We ran r2SCAN+U on copper vanadium oxide (Cu5V12O30) (P-1) and found that its modulus of rigidity (G) is 42 GPa and its E-modulus is 110 GPa.

When tantalum niobium gold carbide (TaNbAuC) (R-3m) is calculated with r2SCAN meta-GGA, the modulus of rigidity (G) is 89 GPa and the E-modulus is 235 GPa.

When LiMn5N6 (C2/m) is calculated with r2SCAN meta-GGA, the modulus of rigidity (G) is 130 GPa and the E-modulus is 323 GPa.

We ran r2SCAN meta-GGA on lithium scandium zirconium nitride (Li4Sc7Zr10N19) (P3m1) and found that its modulus of rigidity (G) is 151 GPa and its E-modulus is 362 GPa.